Simulation summary

rVV10 predicts that Al2S3 (C2/m, #12) has a computed smallest direct gap of 2.091 eV. Measurements on Al2S3 (α, P61) find a band gap of 4.1 eV (300 K).

SevenNet-0 (machine-learned potential) predicts that Zn3In2Te2 (R-3m, #166) (remark: doubtful: it relaxed to a cell whose proportions differ from the given one's by over 8%) has an energy of formation of 0.0 eV/atom.

PBEsol gives MgTiGa2 (P4/mmm, #123) (on the lattice of MgZrGa2) a density of states within about 0.2 eV of the Fermi level of 0.437 states/eV per atom, a mean Fermi velocity of 4.852 10⁵ m/s, a Drude plasma energy (mean over directions) of 4.555 eV, a Drude plasma energy (in the basal plane) of 4.401 eV, a Drude plasma energy (along c) of 4.850 eV and a resistivity times mean free path, ρλ (mean over directions) of 15.19 10⁻¹⁶ Ω m².

MACE-MPA-0 (machine-learned potential) predicts that CdGaAlSe3Te (P1, #1) has a shear modulus (Hill average) of 18.22 GPa, a Young's modulus (Hill average) of 46.25 GPa, a Poisson's ratio (Hill average) of 0.269, a longitudinal speed of sound in a polycrystal of 3.494 km/s, a transverse speed of sound in a polycrystal of 1.963 km/s and an elastic Debye temperature of 212.2 K.